SbSeO, sheet by r2SCAN meta-GGA -> electron affinity (EA) 3.5 eV
InAlBP<sub>3</sub> (P3m1), (11-20)-oriented surface, 3.7 Å film by DFT (PBEsol) -> electron affinity (EA) 4.2 eV
NaClF2 (R-3m), (10-10) surface, 7.5 Å film by DFT (PBEsol) -> electron affinity (EA) 4.7 eV
K<sub>2</sub>NaTiOF<sub>5</sub> (I4mm), (100)-oriented surface, 5.9 Å film by r2SCAN meta-GGA -> electron affinity (EA) 2.1 eV